Calculated properties

When PtGaAl (space group F-43m, #216) is calculated with PBEsol, the theoretical density is 9.42 g/cm3, the energy relative to competing phases is 26 meV/atom and the total density of states (TDOS) at E<sub>F</sub> is 0.38 per eV per atom. We ran r²SCAN+rVV10 on Ag<sub>4</sub>PtSe<sub>3</sub> (space group P-1, #2) and found that its theoretical density is 9.10 g/cm3, its energy relative to competing phases is 43 meV/atom and its cohesion energy is 3.53 eV/atom. When InHf<sub>3</sub>N<sub>5</sub> (space group C2/m, #12) is calculated with r²SCAN, the theoretical density is 9.91 g/cm3, the energy relative to competing phases is 116 meV/atom and the cohesion energy is 6.41 eV/atom. We ran SCAN on Ti2IrO6 (space group P21/c) and found that its theoretical density is 6.77 g/cm3. When η-W<sub>3</sub>Mn<sub>3</sub>C is calculated with r²SCAN, the theoretical density is 13.54 g/cm3, the energy relative to competing phases is 68 meV/atom, the cohesion energy is 5.87 eV/atom and the total density of states (TDOS) at E<sub>F</sub> is 0.41 per eV per atom. We ran r²SCAN on Sr<sub>2</sub>Sc<sub>2</sub>O<sub>5</sub> (space group Pbam, #55) and found that its theoretical density is 4.44 g/cm3, its energy relative to competing phases is 50 meV/atom and its cohesion energy is 6.32 eV/atom. We ran r²SCAN+U+rVV10 on Sn3VO5 (space group P21/c) and found that its theoretical density is 5.76 g/cm3 and its energy relative to competing phases is 37 meV/atom. When Bi<sub>2</sub>GeSe<sub>4</sub> (space group R-3m, #166) is calculated with r²SCAN+rVV10, the theoretical density is 7.08 g/cm3, the energy relative to competing phases is 27 meV/atom and the cohesion energy is 3.21 eV/atom. We ran r²SCAN+rVV10 on pyrite-type NiSe2 (space group Pa-3) and found that its theoretical density is 6.69 g/cm3, its cohesion energy is 3.78 eV/atom and its total density of states (TDOS) at E<sub>F</sub> is 0.182 per eV per atom. When NiSe2 (Pa-3) is measured, the density is 6.72 g/cm³ (pyrite, powder, 298 K, pycnometry). When Ni<sub>2</sub>AlZr<sub>2</sub>N<sub>5</sub> (space group Pc, #7) is calculated with r²SCAN, the theoretical density is 6.09 g/cm3, the energy relative to competing phases is 130 meV/atom and the cohesion energy is 5.86 eV/atom. When InV<sub>3</sub>O<sub>8</sub> (space group C2, #5) is calculated with r²SCAN+U, the theoretical density is 4.31 g/cm3 and the energy relative to competing phases is 12 meV/atom. When In<sub>3</sub>O<sub>2</sub> (space group Cmme, #67) is calculated with r²SCAN, the theoretical density is 5.57 g/cm3, the cohesion energy is 3.67 eV/atom and the total density of states (TDOS) at E<sub>F</sub> is 0.199 per eV per atom. We ran r²SCAN on ZnTa2O5 (space group Cmmm) and found that its theoretical density is 7.55 g/cm3, its energy relative to competing phases is 44 meV/atom, its cohesion energy is 6.61 eV/atom and its total density of states (TDOS) at E<sub>F</sub> is 0.07 per eV per atom. We ran r²SCAN on MgAl2O4 (space group R-3m) and found that its theoretical density is 3.26 g/cm3, its energy relative to competing phases is 169 meV/atom and its cohesion energy is 5.98 eV/atom. In experiments on MgAl2O4 (Fd-3m), the density is 3.58 g/cm³ (293 K) and the cohesive energy is 6.101 eV per atom. We ran r²SCAN+U on Ac<sub>2</sub>FeAlO<sub>6</sub> (space group P4/nbm, #125) and found that its theoretical density is 8.68 g/cm3 and its energy relative to competing phases is 7 meV/atom. When PdSiS3 (space group C2/m) is calculated with rev-vdW-DF2, the theoretical density is 3.69 g/cm3 and the energy relative to competing phases is 10 meV/atom. When In2WO5 (space group P21/c) is calculated with r²SCAN, the theoretical density is 7.34 g/cm3 and the cohesion energy is 5.29 eV/atom. We ran r²SCAN+rVV10 on CuMg<sub>2</sub>InSe<sub>4</sub> (space group I-4, #82) and found that its theoretical density is 4.48 g/cm3 and its cohesion energy is 3.63 eV/atom. We ran r²SCAN on GeS<sub>3</sub> (space group P2<sub>1</sub>2<sub>1</sub>2<sub>1</sub>, #19) and found that its theoretical density is 2.80 g/cm3 and its cohesion energy is 3.39 eV/atom. Experimentally, GeS3 (amorphous) has a density of 2.5 g/cm³. We ran r²SCAN on Cr<sub>2</sub>GeO<sub>5</sub> (space group P-1, #2) and found that its theoretical density is 5.07 g/cm3 and its cohesion energy is 5.33 eV/atom. When Li2CuO2 (space group C2/m) is calculated with r²SCAN+U, the theoretical density is 4.00 g/cm3 and the energy relative to competing phases is 27 meV/atom. Experimentally, Li2CuO2 (Immm) has a density of 3.68 g/cm³ (single crystal, X-ray diffraction). When SrTa<sub>3</sub>Au (space group Pmma, #51) is calculated with r²SCAN, the theoretical density is 11.96 g/cm3, the energy relative to competing phases is 56 meV/atom, the cohesion energy is 6.10 eV/atom and the total density of states (TDOS) at E<sub>F</sub> is 0.97 per eV per atom. We ran r²SCAN on YCoHfN<sub>3</sub> (space group Pmmn, #59) and found that its theoretical density is 8.80 g/cm3, its energy relative to competing phases is 7 meV/atom and its cohesion energy is 6.32 eV/atom. We ran r²SCAN on SrIrO4 (space group P-1) and found that its theoretical density is 6.75 g/cm3 and its cohesion energy is 4.97 eV/atom. We ran r²SCAN on AlSi3N5 (space group P21/m) and found that its theoretical density is 3.12 g/cm3, its energy relative to competing phases is 70 meV/atom and its cohesion energy is 5.91 eV/atom. We ran r²SCAN+U on Bi<sub>2</sub>Mn<sub>3</sub>O<sub>9</sub> (space group I23, #197) and found that its theoretical density is 7.02 g/cm3 and its energy relative to competing phases is 123 meV/atom. We ran r²SCAN+rVV10 on LaAl3Te6 (space group P6422) and found that its theoretical density is 4.88 g/cm3, its energy relative to competing phases is 46 meV/atom and its cohesion energy is 3.87 eV/atom. When Ca<sub>2</sub>Nd<sub>2</sub>Sb<sub>2</sub>O (space group I4/mmm, #139) is calculated with r²SCAN, the theoretical density is 5.40 g/cm3, the energy relative to competing phases is 131 meV/atom and the total density of states (TDOS) at E<sub>F</sub> is 0.44 per eV per atom. When YCoMnO<sub>5</sub> (space group Pbam, #55) is calculated with r²SCAN+U, the theoretical density is 5.48 g/cm3 and the energy relative to competing phases is 19 meV/atom. When CrNbO<sub>5</sub> (space group P2<sub>1</sub>/c, #14) is calculated with r²SCAN+U+rVV10, the theoretical density is 4.16 g/cm3. We ran r²SCAN on Au<sub>2</sub>RuO<sub>3</sub> (space group P-31m, #162) and found that its theoretical density is 10.83 g/cm3, its cohesion energy is 4.10 eV/atom and its total density of states (TDOS) at E<sub>F</sub> is 0.227 per eV per atom. When WReC<sub>2</sub> (space group R-3m, #166) is calculated with r²SCAN, the theoretical density is 13.68 g/cm3, the energy relative to competing phases is 744 meV/atom, the cohesion energy is 7.06 eV/atom and the total density of states (TDOS) at E<sub>F</sub> is 0.44 per eV per atom.